Calculated properties

* WTiSe3Te in P3m1, -1.5% biaxial strain in the (0001) plane: r²SCAN-L density of states within about 0.4 eV of the Fermi level 0.427 states/eV per atom
* Cs2ZrCl6 in P-3m1, +1% uniaxial strain along [1-100]: r2SCAN (remark: without LO-TO splitting) top optical phonon 320 cm-1
* Ag2Al2Se3Te in C2: PBEsol hole mass (harmonic mean over directions) 0.283 m_e, shear modulus (Hill average) 17.85 GPa, Young's modulus (Hill average) 48.56 GPa, Poisson's ratio (Hill average) 0.360, longitudinal speed of sound in a polycrystal 3.971 km/s
* Ca2Zn4B4ON in Cmmm: PBEsol elastic Debye temperature 575.0 K
* tetragonal FeCo2Sn4 intermetallic in I4/mmm: PBEsol+SOC computed band gap 0.0 eV
* hexagonal ordered KBeP0.5As0.5 in P-6m2: r2SCAN density 2.573 g/cm³, mean distance to the nearest neighbour 2.593 Å, lattice constant a 3.811 Å, lattice constant c 10.37 Å, mean distance from the K site to its 12 nearest neighbours 3.400 Å
* monoclinic ordered Cd0.6Zn0.4Se0.8Te0.2 in Cm: r2SCAN mean electron mass 0.10 m_e
* Ba4CaTe5 in I4/mmm: PBEsol bulk modulus 33 GPa
* rhombohedral Hf2IrNi3 intermetallic in R-3m: r2SCAN energy of formation -0.6 eV/atom
* tetragonal Lu3Si2N3O4 in I-4m2: PBEsol lowest optical phonon at the zone centre (negative if imaginary) 64.08 cm⁻¹
* trigonal In3Al2GaSb6 (indium aluminum gallium antimonide) in P31m, (0001) in-plane biaxial strain of -0.75%: PBE0-1/3 volume 31 Å³/atom
* orthorhombic ordered Ga0.25Al0.75P0.25As0.75 in Amm2, (001) in-plane biaxial strain of -1.5%: r2SCAN energy relative to the unstrained cell 4.137 meV/atom, mean in-plane stress, positive in tension -1.995 GPa
* Zr2TiAu in P4/mmm, +0.8% biaxial strain in the (100) plane: EAM (force field) energy relative to the unstrained cell 1.251 meV/atom, mean in-plane stress, positive in tension 1.200 GPa
* rhombohedral IrO3 (iridium oxide) in R-3c: r2SCAN volume 11 Å³/atom
* tetragonal CaMg2Cd2 intermetallic in I4/mmm, fixed CaMg2Zn2 cell: HSE06 density of states within about 0.2 eV of the Fermi level 0.451 states/eV per atom
* rhombohedral Pb4ZnS5 (lead zinc sulfide) in R-3m: r2SCAN (remark: without LO-TO splitting) top optical phonon 251 cm-1
* rhombohedral VMo2CrO6 (vanadium molybdenum chromium oxide) in R3: r2SCAN energy of formation -2.0 eV/atom
* SnMoS4 in R3m: PBEsol+DMFT largest lasting moment of a d shell in the paramagnet 0.000 μB, largest instantaneous moment of a d shell 1.758 μB
* orthorhombic TaCo5 intermetallic in Cmmm, fixed TaRh5 cell: r²SCAN+rVV10 density of states within about 0.2 eV of the Fermi level 0.895 states/eV per atom, spin polarisation near the Fermi level -18.29 %, largest spin moment on one atom 1.880 μB
* cubic ZrZnCu4 intermetallic in F-43m, fixed ZrAuCu4 cell: PET-OMat-S (machine-learned potential) (remark: without LO-TO splitting) top optical phonon 327 cm-1
* orthorhombic AlB2P2As in Imm2: HSE06 computed band gap 0.9 eV
* tetragonal LiAgGa2S4 (lithium silver gallium sulfide) in I-42m, (001) in-plane biaxial strain of +1.2%: SevenNet-l3i5 (machine-learned potential) volume 21 Å³/atom
* monoclinic K2TeO3 in Cc: r2SCAN mean electron mass 1.51 m_e
* rhombohedral ordered SnS0.25Se0.25Te0.5 in R-3m: LDA energy of formation -0.3 eV/atom
* trigonal Cd3Zn3Se5Te in P3m1: PBEsol mean electron mass 0.07 m_e
* tetragonal Hf2MoPd intermetallic in P4/mmm: PBEsol lowest optical phonon at the zone centre (negative if imaginary) 82.21 cm⁻¹, resistivity from phonons at 300 K (in the basal plane) 15.69 μΩ cm, resistivity from phonons at 300 K (along c) 20.32 μΩ cm, electron-phonon coupling constant λ 0.357, electrons' mean free path at 300 K 8.147 nm
* hexagonal Mg2PtAl intermetallic in P6_3/mmc: LDA energy of formation -0.7 eV/atom
* rhombohedral ordered SnSe0.75Te0.25 in R-3m: r²SCAN+rVV10 computed band gap 0.0 eV
* orthorhombic ordered Mg0.2Cd0.2Zn0.6O in Imm2: HSE06 mean electron mass 0.27 m_e
* TiPt2Ga in P63/mmc: SevenNet-l3i5 (machine-learned potential) elastic constant C44 17.53 GPa, Poisson's ratio (Hill average) 0.422, longitudinal speed of sound in a polycrystal 4.107 km/s, transverse speed of sound in a polycrystal 1.508 km/s, elastic Debye temperature 200.8 K
* tetragonal Mg6AuAg intermetallic in I4/mmm: r²SCAN+rVV10 density of states within about 0.2 eV of the Fermi level 0.290 states/eV per atom
* cubic RbBH4 in F-43m: PBEsol computed smallest direct gap 5.950 eV